Relaxed structures from a DFT study of the Ga vacancy at the P core of the Lomer edge dislocation in GaP (F-43m)

They can include metastable forms and reference structures, such as a clean host or a free molecule. Learned potentials proposed many of the starting structures, and made any amorphous part.

The defect in the dipole's cell (Ga279P280, charge -3), relaxed in r2SCAN:
559
Lattice="19.1433 -19.3605 -1.9294 19.1434 19.3605 1.9258 0 0 15.4207" pbc="T T T"
Ga 19.167 -17.292 -0.011
P 21.194 -15.91 -0.002
P 17.401 -15.82 0.011
Ga 19.665 -11.763 0
Ga 23.5 -11.801 -0.002
Ga 15.906 -11.684 -0.004
Ga 12.147 -11.522 -0.006
P 25.497 -10.456 -0.002
P 21.602 -10.379 -0.001
P 10.21 -10.259 -0.001
P 14.077 -10.265 -0.002
P 17.818 -10.339 -0.001
Ga 8.29 -6.415 -0.001
Ga 12.118 -6.417 -0.002
Ga 15.873 -6.312 -0.002
Ga 19.601 -6.22 -0.002
Ga 23.473 -6.196 -0.002
Ga 27.419 -6.105 -0.003
Ga 31.314 -6.11 -0.003
P 10.204 -5.161 -0.001
P 6.454 -5.024 -0.001
P 13.954 -5.025 -0.001
P 17.659 -4.841 -0.002
P 21.476 -4.826 -0.002
P 25.373 -4.765 -0.003
P 33.319 -4.758 -0.003
P 29.362 -4.651 -0.003
Ga 8.995 -1.191 -0.001
Ga 11.416 -1.191 -0.001
Ga 5.32 -0.789 0
Ga 15.089 -0.789 -0.002
Ga 1.459 -0.699 0
Ga 18.949 -0.711 -0.002
Ga 22.844 -0.661 -0.002
Ga 35.788 -0.597 -0.004
Ga 26.841 -0.547 -0.003
P 31.485 -1.861 1.782
Ga 31.007 2.443 1.783
P 18.769 -18.642 1.917
Ga 17.597 -14.492 1.933
Ga 21.398 -14.548 1.925
P 23.411 -13.198 1.926
P 19.555 -13.121 1.933
P 15.825 -13.005 1.924
Ga 10.206 -8.97 1.925
Ga 14.068 -8.974 1.925
Ga 17.825 -9 1.926
Ga 21.609 -8.991 1.926
Ga 25.497 -9.019 1.924
P 8.272 -7.705 1.927
P 12.141 -7.706 1.926
P 15.947 -7.626 1.926
P 19.692 -7.59 1.926
P 23.539 -7.607 1.925
P 27.422 -7.565 1.923
Ga 10.203 -3.881 1.926
Ga 6.567 -3.714 1.927
Ga 13.837 -3.716 1.926
Ga 17.469 -3.482 1.925
Ga 21.3 -3.447 1.925
Ga 25.266 -3.352 1.92
Ga 33.338 -3.311 1.918
P 8.447 -2.43 1.926
P 11.961 -2.429 1.927
P 4.908 -2.129 1.926
P 15.496 -2.128 1.926
P 19.288 -2.064 1.925
P 23.154 -2.032 1.923
P 35.502 -2.022 1.905
P 27.187 -1.933 1.918
Ga 7.857 1.832 1.927
Ga 12.553 1.834 1.926
Ga 3.886 2.018 1.927
Ga 16.531 2.015 1.926
Ga 20.394 2.063 1.925
Ga 24.185 2.12 1.919
Ga 34.588 2.141 1.861
Ga 27.707 2.58 1.907
P 10.212 2.984 1.927
P 5.996 3.333 1.927
P 14.425 3.329 1.926
P 18.374 3.442 1.926
P 22.195 3.497 1.926
P 32.927 3.732 1.917
P 25.761 3.78 1.929
P 29.402 4.077 1.916
Ga 8.275 7.419 1.927
Ga 12.147 7.42 1.927
Ga 16.061 7.559 1.926
Ga 19.898 7.593 1.926
Ga 23.649 7.691 1.925
Ga 27.418 7.84 1.922
P 10.21 8.881 1.927
P 14.066 8.903 1.926
P 17.962 8.974 1.926
P 21.736 9.027 1.926
P 25.485 9.095 1.925
Ga 23.675 13.053 1.925
Ga 16.068 13.178 1.926
Ga 19.94 13.152 1.926
P 18.066 14.54 1.926
P 21.889 14.52 1.926
Ga 29.502 -3.213 1.955
Ga 19.148 -17.304 3.846
P 17.351 -15.866 3.849
Ga 15.902 -11.683 3.849
P 25.367 -4.768 3.848
P 33.332 -4.773 3.84
Ga 1.442 -0.708 3.848
Ga 22.847 -0.667 3.848
Ga 31.846 -0.672 3.76
Ga 35.817 -0.664 3.826
Ga 26.814 -0.582 3.832
P 24.665 0.788 3.849
P 34.014 0.799 3.809
P 28.24 1.299 3.841
P 30.481 1.278 3.829
Ga 33.029 5.058 3.826
Ga 29.367 5.332 3.829
P 27.434 6.557 3.848
Ga 18.215 15.935 3.846
P 20.253 17.299 3.848
P 21.175 -15.918 3.851
Ga 19.662 -11.765 3.859
Ga 23.497 -11.803 3.853
Ga 12.146 -11.519 3.851
P 25.495 -10.458 3.852
P 21.599 -10.38 3.856
P 10.209 -10.257 3.854
P 14.075 -10.263 3.854
P 17.816 -10.339 3.854
Ga 8.29 -6.415 3.854
Ga 12.118 -6.416 3.854
Ga 15.872 -6.311 3.853
Ga 19.599 -6.22 3.853
Ga 23.467 -6.199 3.851
Ga 27.393 -6.133 3.859
Ga 31.32 -6.127 3.859
P 10.204 -5.161 3.854
P 6.454 -5.024 3.854
P 13.954 -5.024 3.854
P 17.658 -4.84 3.853
P 21.474 -4.826 3.852
P 29.342 -4.689 3.858
Ga 8.991 -1.189 3.854
Ga 11.414 -1.189 3.854
Ga 5.31 -0.789 3.853
Ga 15.09 -0.789 3.853
Ga 18.952 -0.712 3.852
P 7.42 0.513 3.853
P 12.986 0.515 3.853
P 3.51 0.668 3.852
P 16.895 0.666 3.853
P 20.774 0.715 3.852
Ga 10.211 4.453 3.854
Ga 6.154 4.717 3.855
Ga 14.264 4.716 3.854
Ga 18.162 4.81 3.853
Ga 21.978 4.854 3.853
Ga 25.662 5.093 3.852
P 8.251 5.969 3.855
P 12.169 5.968 3.854
P 16.152 6.158 3.854
P 20.015 6.223 3.853
P 23.723 6.37 3.855
P 31.286 6.566 3.851
Ga 10.213 10.332 3.856
Ga 14.067 10.342 3.855
Ga 17.946 10.371 3.853
Ga 21.725 10.369 3.853
Ga 25.488 10.389 3.852
P 23.609 11.735 3.853
P 12.139 11.792 3.854
P 16.019 11.752 3.851
P 19.859 11.774 3.852
Ga 22.069 15.884 3.853
Ga 34.505 2.091 5.746
P 18.768 -18.646 5.781
Ga 21.389 -14.554 5.78
Ga 17.573 -14.519 5.78
P 23.403 -13.203 5.779
P 19.537 -13.138 5.78
P 15.829 -12.999 5.781
Ga 10.206 -8.97 5.782
Ga 14.067 -8.972 5.781
Ga 17.822 -9.001 5.781
Ga 21.608 -8.99 5.78
Ga 25.49 -9.029 5.783
P 8.272 -7.705 5.782
P 12.14 -7.705 5.781
P 15.946 -7.625 5.781
P 19.69 -7.591 5.781
P 23.538 -7.608 5.779
P 27.415 -7.579 5.783
Ga 10.203 -3.881 5.782
Ga 6.568 -3.714 5.782
Ga 13.836 -3.715 5.782
Ga 17.469 -3.482 5.781
Ga 21.298 -3.449 5.78
Ga 25.249 -3.37 5.776
Ga 33.451 -3.383 5.77
Ga 29.381 -3.247 5.775
P 8.447 -2.429 5.782
P 11.96 -2.428 5.782
P 4.908 -2.129 5.782
P 15.496 -2.128 5.781
P 19.288 -2.064 5.78
P 23.155 -2.032 5.779
P 35.532 -2.029 5.77
P 27.17 -1.931 5.775
P 31.537 -1.933 5.779
Ga 7.849 1.83 5.782
Ga 12.553 1.833 5.781
Ga 3.872 2.014 5.78
Ga 16.532 2.014 5.781
Ga 20.396 2.06 5.78
Ga 24.186 2.115 5.776
Ga 31.002 2.545 5.754
Ga 27.71 2.565 5.768
P 10.209 2.982 5.781
P 5.984 3.33 5.781
P 14.425 3.328 5.781
P 18.376 3.441 5.781
P 22.198 3.494 5.78
P 25.765 3.77 5.779
P 32.938 3.764 5.775
P 29.361 4.112 5.775
Ga 8.272 7.416 5.782
Ga 12.147 7.417 5.782
Ga 16.063 7.557 5.781
Ga 19.899 7.592 5.78
Ga 23.649 7.692 5.781
Ga 27.42 7.839 5.775
P 10.208 8.877 5.781
P 14.066 8.9 5.781
P 17.963 8.973 5.78
P 21.736 9.028 5.781
P 25.487 9.094 5.779
Ga 19.944 13.15 5.778
Ga 23.677 13.052 5.78
Ga 16.083 13.162 5.78
P 18.071 14.54 5.774
P 21.891 14.52 5.78
Ga 19.148 -17.304 7.716
P 17.351 -15.866 7.712
P 21.175 -15.918 7.709
Ga 19.662 -11.765 7.703
Ga 23.494 -11.807 7.706
Ga 15.901 -11.683 7.714
Ga 12.146 -11.519 7.712
P 25.491 -10.465 7.707
P 21.598 -10.381 7.704
P 10.209 -10.258 7.709
P 14.075 -10.263 7.708
P 17.815 -10.34 7.708
Ga 8.29 -6.415 7.71
Ga 12.118 -6.416 7.709
Ga 15.873 -6.311 7.709
Ga 19.598 -6.22 7.708
Ga 23.464 -6.203 7.708
Ga 27.39 -6.135 7.708
Ga 31.322 -6.137 7.707
P 10.205 -5.161 7.709
P 6.455 -5.023 7.71
P 13.954 -5.024 7.709
P 17.659 -4.84 7.708
P 21.474 -4.826 7.708
P 25.366 -4.77 7.708
P 33.338 -4.778 7.707
P 29.351 -4.674 7.708
Ga 8.991 -1.189 7.709
Ga 11.413 -1.189 7.71
Ga 5.308 -0.79 7.71
Ga 15.091 -0.79 7.709
Ga 1.444 -0.713 7.71
Ga 18.953 -0.713 7.709
Ga 22.847 -0.67 7.708
Ga 35.836 -0.677 7.707
Ga 26.809 -0.586 7.708
Ga 31.901 -0.598 7.708
P 7.418 0.512 7.71
P 12.987 0.514 7.709
P 3.507 0.667 7.71
P 16.897 0.666 7.708
P 20.776 0.714 7.708
P 24.667 0.786 7.708
P 34.025 0.789 7.707
P 28.235 1.298 7.708
P 30.475 1.292 7.708
Ga 10.209 4.45 7.709
Ga 6.148 4.714 7.709
Ga 14.264 4.714 7.709
Ga 18.164 4.808 7.708
Ga 21.98 4.853 7.708
Ga 25.666 5.086 7.708
Ga 33.038 5.072 7.707
Ga 29.358 5.347 7.708
P 8.247 5.965 7.708
P 12.168 5.965 7.708
P 16.154 6.156 7.708
P 20.017 6.222 7.708
P 23.727 6.366 7.708
P 27.426 6.565 7.708
P 31.285 6.567 7.707
Ga 10.211 10.322 7.711
Ga 14.072 10.333 7.711
Ga 17.952 10.365 7.709
Ga 21.726 10.37 7.707
Ga 25.49 10.387 7.708
P 16.023 11.744 7.708
P 23.611 11.733 7.708
P 12.141 11.781 7.711
P 19.86 11.774 7.707
Ga 18.243 15.915 7.704
Ga 22.074 15.881 7.707
P 20.257 17.298 7.705
P 18.769 -18.642 9.645
Ga 17.596 -14.492 9.628
Ga 21.397 -14.549 9.636
P 23.409 -13.199 9.635
P 19.555 -13.121 9.628
P 15.824 -13.005 9.639
Ga 10.207 -8.97 9.638
Ga 14.068 -8.974 9.638
Ga 17.824 -9.001 9.636
Ga 21.607 -8.993 9.634
Ga 25.49 -9.029 9.632
P 8.272 -7.706 9.637
P 12.141 -7.706 9.637
P 15.946 -7.626 9.636
P 19.691 -7.591 9.635
P 23.537 -7.61 9.635
P 27.415 -7.579 9.632
Ga 10.204 -3.881 9.637
Ga 6.568 -3.714 9.637
Ga 13.836 -3.715 9.637
Ga 17.469 -3.482 9.636
Ga 21.298 -3.449 9.637
Ga 25.249 -3.37 9.64
Ga 33.451 -3.383 9.645
Ga 29.381 -3.247 9.641
P 8.447 -2.429 9.637
P 11.96 -2.428 9.637
P 4.908 -2.129 9.638
P 15.496 -2.128 9.636
P 19.289 -2.064 9.637
P 23.155 -2.032 9.638
P 35.532 -2.029 9.643
P 27.17 -1.931 9.641
P 31.537 -1.934 9.637
Ga 7.849 1.83 9.637
Ga 12.554 1.833 9.637
Ga 3.872 2.014 9.639
Ga 16.532 2.014 9.636
Ga 20.396 2.06 9.637
Ga 24.186 2.115 9.64
Ga 27.71 2.565 9.648
P 10.209 2.982 9.637
P 5.984 3.33 9.637
P 14.426 3.328 9.637
P 18.377 3.441 9.636
P 22.198 3.494 9.636
P 25.765 3.77 9.636
P 32.938 3.764 9.64
P 29.361 4.112 9.64
Ga 8.271 7.412 9.636
Ga 12.148 7.413 9.637
Ga 16.065 7.554 9.636
Ga 19.901 7.59 9.636
Ga 23.649 7.692 9.634
Ga 27.42 7.839 9.641
P 10.208 8.871 9.636
P 14.068 8.895 9.636
P 17.965 8.97 9.636
P 21.736 9.028 9.635
P 25.487 9.094 9.637
Ga 19.949 13.145 9.636
Ga 23.678 13.052 9.635
Ga 16.094 13.151 9.637
P 18.075 14.537 9.636
P 21.892 14.521 9.636
Ga 34.505 2.092 9.668
Ga 31.002 2.546 9.663
Ga 19.167 -17.292 11.573
P 21.194 -15.911 11.563
P 17.401 -15.819 11.55
Ga 19.665 -11.763 11.561
Ga 23.499 -11.802 11.563
Ga 15.906 -11.684 11.566
Ga 12.147 -11.522 11.569
P 25.496 -10.457 11.564
P 21.601 -10.38 11.562
P 10.21 -10.259 11.565
P 14.077 -10.265 11.564
P 17.818 -10.339 11.563
Ga 8.29 -6.415 11.565
Ga 12.118 -6.417 11.565
Ga 15.873 -6.312 11.564
Ga 19.599 -6.221 11.563
Ga 23.467 -6.2 11.564
Ga 27.393 -6.134 11.556
Ga 31.32 -6.127 11.556
P 10.205 -5.161 11.565
P 6.454 -5.024 11.565
P 13.954 -5.025 11.564
P 17.659 -4.841 11.564
P 21.474 -4.827 11.564
P 25.367 -4.769 11.567
P 33.332 -4.773 11.575
P 29.342 -4.689 11.557
Ga 8.991 -1.189 11.565
Ga 11.414 -1.189 11.565
Ga 5.31 -0.789 11.567
Ga 15.09 -0.789 11.564
Ga 1.442 -0.709 11.572
Ga 18.952 -0.712 11.565
Ga 22.847 -0.667 11.568
Ga 35.817 -0.664 11.588
Ga 26.814 -0.582 11.584
P 7.42 0.513 11.566
P 12.987 0.514 11.565
P 3.51 0.668 11.568
P 16.895 0.666 11.564
P 20.774 0.715 11.565
P 24.665 0.788 11.567
P 34.014 0.8 11.604
P 28.24 1.299 11.574
P 30.481 1.278 11.587
Ga 10.21 4.451 11.564
Ga 6.153 4.716 11.564
Ga 14.264 4.714 11.564
Ga 18.164 4.809 11.564
Ga 21.979 4.854 11.565
Ga 25.662 5.093 11.563
Ga 33.029 5.058 11.589
Ga 29.367 5.332 11.586
P 8.25 5.966 11.565
P 12.169 5.966 11.565
P 16.153 6.156 11.565
P 20.016 6.223 11.564
P 23.723 6.37 11.561
P 27.434 6.557 11.568
P 31.286 6.566 11.563
Ga 10.21 10.322 11.562
Ga 14.072 10.333 11.563
Ga 17.952 10.364 11.564
Ga 21.727 10.369 11.563
Ga 25.488 10.388 11.564
P 16.023 11.744 11.565
P 23.609 11.735 11.563
P 12.141 11.781 11.563
P 19.861 11.774 11.565
Ga 18.243 15.915 11.569
Ga 22.074 15.881 11.565
P 20.257 17.298 11.566
Ga 31.846 -0.672 11.655
P 18.797 -18.638 13.491
Ga 17.601 -14.491 13.491
Ga 21.403 -14.546 13.491
P 23.414 -13.196 13.491
P 19.559 -13.119 13.491
P 15.828 -13.003 13.492
Ga 10.206 -8.97 13.492
Ga 14.069 -8.975 13.492
Ga 17.826 -9.001 13.491
Ga 21.61 -8.991 13.491
Ga 25.498 -9.019 13.492
P 8.272 -7.706 13.492
P 12.141 -7.706 13.492
P 15.947 -7.627 13.492
P 19.692 -7.591 13.491
P 23.54 -7.607 13.492
P 27.422 -7.565 13.493
Ga 10.203 -3.881 13.492
Ga 6.567 -3.714 13.492
Ga 13.837 -3.716 13.492
Ga 17.469 -3.482 13.491
Ga 21.3 -3.447 13.492
Ga 25.266 -3.352 13.495
Ga 33.337 -3.31 13.496
Ga 29.502 -3.213 13.46
P 8.447 -2.43 13.492
P 11.961 -2.43 13.492
P 4.908 -2.129 13.494
P 15.496 -2.129 13.492
P 19.288 -2.064 13.492
P 23.154 -2.032 13.493
P 35.502 -2.022 13.508
P 27.187 -1.933 13.497
Ga 7.857 1.832 13.492
Ga 12.553 1.834 13.492
Ga 3.886 2.018 13.494
Ga 16.531 2.015 13.492
Ga 20.394 2.062 13.492
Ga 24.185 2.12 13.498
Ga 27.707 2.58 13.508
P 10.212 2.983 13.492
P 5.995 3.333 13.492
P 14.425 3.329 13.492
P 18.374 3.442 13.492
P 22.196 3.496 13.491
P 32.927 3.732 13.497
P 25.761 3.78 13.487
P 29.402 4.077 13.5
Ga 8.273 7.416 13.492
Ga 12.148 7.417 13.492
Ga 16.063 7.557 13.492
Ga 19.899 7.592 13.492
Ga 23.649 7.691 13.491
Ga 27.418 7.84 13.493
P 10.209 8.877 13.493
P 14.066 8.9 13.493
P 17.962 8.973 13.493
P 21.736 9.027 13.491
P 25.486 9.095 13.491
Ga 19.944 13.149 13.494
Ga 23.677 13.053 13.491
Ga 16.083 13.162 13.493
P 18.071 14.54 13.498
P 21.89 14.52 13.492
P 31.485 -1.86 13.633
Ga 34.589 2.141 13.553
Ga 31.007 2.443 13.634
P 7.428 0.514 15.42
P 12.986 0.515 15.42
P 3.527 0.671 15.421
P 16.893 0.666 15.419
P 20.769 0.715 15.419
P 24.659 0.788 15.419
P 34.045 0.88 15.417
P 30.475 0.995 15.419
P 28.253 1.325 15.418
Ga 10.212 4.453 15.42
Ga 6.157 4.718 15.42
Ga 14.264 4.716 15.42
Ga 18.162 4.81 15.419
Ga 21.977 4.855 15.419
Ga 25.663 5.091 15.418
Ga 33.038 5.052 15.418
Ga 29.36 5.329 15.418
P 8.253 5.97 15.42
P 12.169 5.969 15.42
P 16.152 6.158 15.42
P 20.015 6.224 15.419
P 23.723 6.369 15.418
P 27.432 6.559 15.418
P 31.287 6.558 15.418
Ga 10.213 10.332 15.418
Ga 14.067 10.342 15.419
Ga 17.946 10.371 15.42
Ga 21.725 10.369 15.419
Ga 25.488 10.389 15.418
P 23.609 11.735 15.418
P 12.139 11.792 15.42
P 16.019 11.752 15.422
P 19.859 11.774 15.42
Ga 18.215 15.935 15.426
Ga 22.069 15.884 15.42
P 20.253 17.299 15.423
